DFT results

1. ordered Hf$_{0.8}$Zr$_{0.2}$SeTe (P3m1, trigonal): rMS-RPBEl (remark: doubtful: it includes the strain energy of another functional's geometry) E$_{f}$ -1.06 eV per atom
2. Ti$_{3}$IrN (Pm$\bar{3}$m, cubic): RPA@r²SCAN (remark: doubtful: it includes the strain energy of another functional's geometry) E$_{f}$ -1.09 eV per atom
3. LaPtBiO (P4/nmm): TM (remark: doubtful: it includes the strain energy of another functional's geometry) E$_{f}$ -1.68 eV per atom
4. Ti$_{2}$SnN (P6$_{3}$/mmc, hexagonal): GGA-PBEsol E$_{f}$ -1.24 eV per atom
5. Si$_{3}$Sb$_{4}$ (P$\bar{4}$3m, cubic): GGA-PBEsol E$_{f}$ 0.21 eV per atom
6. ordered Hf$_{0.5}$Zr$_{0.5}$MoN$_{2}$ (P3m1, trigonal): HSE06+D3(BJ) (remark: doubtful: it includes the strain energy of another functional's geometry) E$_{f}$ -0.77 eV per atom
7. Ca$_{2}$Rh$_{2}$Zn (Immm, orthorhombic): MACE-MPA-0 (machine-learned potential) E$_{f}$ -0.49 eV per atom
8. TaNbBiO7F (Amm2): TPSS (remark: doubtful: it includes the strain energy of another functional's geometry) E$_{f}$ -2.13 eV per atom
9. Lu8Fe2InGa5 (I4/mmm): HSE (remark: doubtful: it includes the strain energy of another functional's geometry) E$_{f}$ -0.33 eV per atom
10. Ca4SbSe2Cl (I4/mmm): HSE E$_{f}$ -1.90 eV per atom
11. ordered Zr$_{0.75}$Ti$_{0.25}$Se$_{2}$ (Immm, orthorhombic): HSE E$_{f}$ -1.31 eV per atom
12. Na$_{2}$TlPO$_{4}$ (I$\bar{4}$2m, tetragonal): MS1 E$_{f}$ -2.03 eV per atom
13. Ru$_{4}$Rh$_{2}$NiAl$_{7}$ (C2/m, monoclinic): r²SCAN+rVV10 (remark: doubtful: it includes the strain energy of another functional's geometry) E$_{f}$ -0.89 eV per atom
14. AgHg$_{2}$InS$_{4}$ (Pmn2$_{1}$, orthorhombic): MACE-MPA-0+D3(BJ) (machine-learned potential) E$_{f}$ -0.34 eV per atom
15. MnAl$_{6}$Ge$_{2}$ (P$\bar{6}$2m, hexagonal): HSE E$_{f}$ 0.13 eV per atom
16. TiV$_{2}$CrN$_{4}$ (Cmmm, orthorhombic): MS-B86bl (remark: doubtful: it includes the strain energy of another functional's geometry) E$_{f}$ -0.93 eV per atom